Computed values

r2SCAN run on Pa2MgIr2 (P4/mbm) finished: average QTAIM charge of Pa = 1.44 e, average QTAIM charge of Mg = 1.23 e, average QTAIM charge of Ir = -2.06 e
r2SCAN run on lanthanum nickel gold arsenide La2Ni4AuAs3 (P-4m2) finished: average QTAIM charge of La = 1.59 e, average QTAIM charge of Ni = -0.10 e, average QTAIM charge of Au = -0.66 e, average QTAIM charge of As = -0.70 e
r2SCAN run on silver bismuth fluoride Ag2BiF6 (C2/m) finished: average QTAIM charge of Ag = 1.06 e, average QTAIM charge of Bi = 2.28 e, average QTAIM charge of F = -0.73 e
r2SCAN run on Ag-Au-Zn compound Ag5AuZn2 (Pbam) finished: average QTAIM charge of Ag = -0.05 e, average QTAIM charge of Au = -0.56 e, average QTAIM charge of Zn = 0.40 e
r²SCAN+U+rVV10 run on cesium manganese iodide Cs2MnI4 (P21/m) finished: average QTAIM charge of Cs = 0.83 e, average QTAIM charge of Mn = 1.14 e, average QTAIM charge of I = -0.70 e
r²SCAN+U run on Sr2MnTaO6 (C2/m) finished: average QTAIM charge of Sr = 1.63 e, average QTAIM charge of Mn = 1.87 e, average QTAIM charge of Ta = 2.97 e, average QTAIM charge of O = -1.35 e
r2SCAN run on lead bismuth aluminum sulfide Pb2BiAlS5 (Cmc21) finished: average QTAIM charge of Pb = 1.12 e, average QTAIM charge of Bi = 1.35 e, average QTAIM charge of Al = 2.33 e, average QTAIM charge of S = -1.19 e
r²SCAN+rVV10 run on Ba2NCl (R-3m) finished: average QTAIM charge of Ba = 1.36 e, average QTAIM charge of N = -1.86 e, average QTAIM charge of Cl = -0.85 e
r²SCAN+rVV10 run on C10H20Cl3NbO2 (P-1) finished: average QTAIM charge of Nb = 2.22 e, average QTAIM charge of H = 0.05 e, average QTAIM charge of C = 0.11 e, average QTAIM charge of O = -1.14 e, average QTAIM charge of Cl = -0.64 e
r²SCAN+rVV10 run on C14H15BrO4S (P-1) finished: average QTAIM charge of C = 0.18 e, average QTAIM charge of H = 0.07 e, average QTAIM charge of O = -1.22 e, average QTAIM charge of S = 1.38 e, average QTAIM charge of Br = -0.10 e
r2SCAN run on TaNb6Pd (I4/mmm) finished: average QTAIM charge of Ta = -0.08 e, average QTAIM charge of Nb = 0.22 e, average QTAIM charge of Pd = -1.26 e
r2SCAN run on Ni-Cu-Zn-Ga compound NiCuZnGa (P4mm) finished: average QTAIM charge of Ni = -0.32 e, average QTAIM charge of Cu = -0.17 e, average QTAIM charge of Zn = 0.21 e, average QTAIM charge of Ga = 0.27 e
r2SCAN run on palladium indium selenide Pd2InSe3 (P-3m1) finished: average QTAIM charge of Pd = 0.09 e, average QTAIM charge of In = 0.81 e, average QTAIM charge of Se = -0.33 e
r²SCAN+rVV10 run on niobium palladium telluride NbPdTe5 (Pnma) finished: average QTAIM charge of Pd = -0.20 e, average QTAIM charge of Nb = 1.29 e, average QTAIM charge of Te = -0.22 e
r²SCAN+rVV10 run on Cs2ReOCl5 (I4mm) finished: average QTAIM charge of Cs = 0.88 e, average QTAIM charge of Re = 2.10 e, average QTAIM charge of O = -0.78 e, average QTAIM charge of Cl = -0.62 e
r²SCAN+rVV10 run on La6SiP2Se3 (C2/m) finished: average QTAIM charge of La = 1.62 e, average QTAIM charge of Si = -1.88 e, average QTAIM charge of P = -1.82 e, average QTAIM charge of Se = -1.41 e